Simulation summary

r²SCAN, from the Fermi surface predicts that AuPt2Ir (P4/mmm) has a mean plasma frequency of 5.61 eV.
r²SCAN+rVV10 gives Ag2RbAsS4 (I-42m) a magnetic moment per atom of 0.00 μB/atom.